{"compound": "Ti2NbSn", "space_group": "Ama2", "method": "hybrid DFT (HSE06)", "density of states within about 0.4 eV of the Fermi level [states/eV per atom]": 1.004}